Compound & Symmetry & Theory & Remark & Formation energy per atom [eV per atom] & expt. \\
\hline
MgPbS2 & R3m & WC & - & -0.85 & - \\
orthorhombic KLiTa$_{2}$O$_{6}$ & No. 25 & DFT-PBE & - & -2.73 & - \\
monoclinic Ni$_{2}$P$_{3}$O$_{10}$ & No. 11 & PBE+U & - & -2.21 & - \\
monoclinic Hf$_{2}$SiN$_{4}$ & No. 6 & DFT-PBEsol & - & -1.37 & - \\
orthorhombic Zr$_{2}$TiSiO$_{8}$ & No. 35 & DFT-r2SCAN & doubtful: it includes the strain energy of another functional's geometry & -3.33 & - \\
monoclinic SnSi$_{4}$Ge$_{5}$ & No. 8 & DFT-PBE & - & 0.05 & - \\
orthorhombic CuBiSCl$_{2}$ & No. 63 & r2SCAN+D3(BJ) & - & -0.77 & - \\
ZnSnN2 & P3m1 & DFT-r2SCAN & doubtful: it includes the strain energy of another functional's geometry & 0.04 & - \\
trigonal HfRuN$_{2}$ & No. 164 & AM05 & doubtful: it includes the strain energy of another functional's geometry & -0.44 & - \\
tetragonal WMoO$_{6}$ & No. 123 & DFT-r2SCAN & - & -2.14 & - \\
rhombohedral MgRuAs$_{2}$ & No. 160 & DFT-PBE & - & 0.06 & - \\
tetragonal BaSnTi$_{2}$O$_{6}$ & No. 99 & revTPSS & doubtful: it includes the strain energy of another functional's geometry & -2.68 & - \\
monoclinic ZrSiO$_{4}$ & No. 5 & SevenNet-0 (machine-learned potential) & - & -3.00 & ZrSiO4 (zircon, I41/amd): formation enthalpy = -2033.4 kJ/mol (298 K) \\
orthorhombic MnP & No. 62 & PET-OMat-S (machine-learned potential) & doubtful: it relaxed to a cell whose proportions differ from the given one's by over 8% & -0.66 & formation enthalpy = -113 kJ/mol (B31, 298 K) \\
rhombohedral FeCoSi$_{4}$ & No. 166 & DFT-PBEsol & doubtful: it includes the strain energy of another functional's geometry & -0.48 & - \\
tetragonal Cu$_{3}$Bi$_{3}$Sn$_{2}$ & No. 99 & DFT (LDA) & doubtful: it includes the strain energy of another functional's geometry & 0.23 & - \\
rhombohedral BiBPAs & No. 160 & PET-OMAD-S (machine-learned potential) & - & 0.29 & - \\
tetragonal KLaZr$_{2}$O$_{6}$ & No. 121 & DFT-PBE & - & -3.16 & - \\
La2Ag4AlGa & R-3m & DFT (LDA) & - & -0.28 & - \\
SrZrSi2 & Amm2 & DFT-PBEsol & - & -0.49 & - \\
orthorhombic Sr$_{2}$ZrTiO$_{6}$ & No. 38 & MACE-MPA-0+D3(BJ) (machine-learned potential) & - & -3.40 & - \\
vacancy-ordered double perovskite Cs$_{2}$WCl$_{6}$ & - & DFT-PBE & - & -1.40 & formation enthalpy = -1446 kJ/mol (298 K, combustion calorimetry) \\
MgPbSn & Fmmm & DFT-PBEsol & - & -0.04 & - \\
WMo3S8 & P-6m2 & rev-vdW-DF2 & - & -1.02 & - \\